DFT results

Compound & Space group & System & Functional & Remark & Directional harmonic mean hole mass ⟨1/m_h*⟩⁻¹ [m_e] \\
\hline
rhombohedral RbK3Se2Br6Cl6 & R3m & - & r2SCAN+D3(BJ) & doubtful & 1.411 \\
tetragonal LiO4I & I4_1/a & two-dimensional crystal, 3-layer & PBE+D3(BJ) & doubtful & 6.789 \\